DFT results

r2SCAN+rVV10 predicts that TmScRh2Te2 (space group P-4m2) has a formation energy of -1.2 eV/atom.

HSE06 gives Ga2GeSe (space group P-4m2) a formation energy of -0.3 eV/atom.

r2SCAN+rVV10 gives NaSbSeS (space group Cc) a formation energy of -0.8 eV/atom.

r2SCAN gives RbIn5Se8 (space group C2/m) (no spin) a formation energy of -0.8 eV/atom.

r2SCAN gives MgPdCl4 (space group P-1) a formation energy of -1.4 eV/atom.

r2SCAN+rVV10 predicts that Mg2Sb3(BF4)4F9 (space group P3) has a formation energy of -3.0 eV/atom.

r2SCAN gives ScAl14N15 (space group Cmc2_1) a formation energy of -1.6 eV/atom.

r2SCANh gives BeSiP2 (space group I-42d) a formation energy of -0.5 eV/atom.

HSE06 predicts that KLiLu2O4 (space group R3m) has a formation energy of -2.9 eV/atom.

r2SCAN gives LiNbIr6 (space group Fm-3m) a formation energy of -0.3 eV/atom.

vdW-DF-cx gives K2PdPoSe (space group Imm2) a formation energy of -0.7 eV/atom.

r2SCAN+rVV10 gives LiGa2AlAs2Te2 (space group Pmc2_1) a formation energy of -0.6 eV/atom.

r2SCAN gives Mg3AlN3 (space group R3m) a formation energy of -1.1 eV/atom.

r2SCAN predicts that KTlAl2O4 (space group Pbca) has a formation energy of -2.6 eV/atom.

r2SCAN+U predicts that MnCrVO6 (space group P4_2nm) has a formation energy of -2.1 eV/atom.

r2SCAN gives CaBe2Zn9 (space group I4_1/amd) a formation energy of -0.2 eV/atom.

r2SCAN predicts that NaBaCdGaS4 (space group I-4) has a formation energy of -1.4 eV/atom.

r2SCAN predicts that MnFePt2 (space group Pmmm) has a formation energy of -0.5 eV/atom.

r2SCAN+rVV10 predicts that Au2SbAsTe2 (space group P21/c) has a formation energy of -0.1 eV/atom.

r2SCAN+U gives Ag2CuO4 (space group P-1) a formation energy of -0.2 eV/atom.

r2SCAN gives Pt3Ge2Sb (space group P2_1) a formation energy of -0.4 eV/atom.

r2SCAN gives HfTa2N (space group P4/nmm) a formation energy of -0.9 eV/atom.

r2SCAN predicts that Co20Zn3B6 (space group Fm-3m) has a formation energy of -0.1 eV/atom.

r2SCAN+rVV10 gives Pd2SnS6 (space group P-3m1) a formation energy of -0.3 eV/atom.

r2SCAN gives ZrMo6S8 (space group P1) a formation energy of -1.0 eV/atom.

r2SCAN gives BaBi6O (space group R-3m) a formation energy of -0.6 eV/atom.

r2SCAN+rVV10 predicts that BeCl2 (space group P-4m2) has a formation energy of -1.7 eV/atom. When BeCl2 (phase not stated) is measured, the formation enthalpy is -122 kcal/mol.

r2SCAN predicts that InS (space group Pbca) has a formation energy of -0.7 eV/atom. In experiments on InS (Pnnm), the formation enthalpy is -138.1 kJ/mol (298.15 K).

PBEsol predicts that Y2BC2 (space group I4/mmm) has a formation energy of -0.5 eV/atom.

r2SCANh predicts that Rb7NbBi2Sb2 (space group P2_1) has a formation energy of -0.5 eV/atom.

r2SCAN+rVV10 predicts that In4C6Te5 (space group P3) has a formation energy of -0.2 eV/atom.

r2SCAN gives InNb6S8 (space group P-6) a formation energy of -1.2 eV/atom.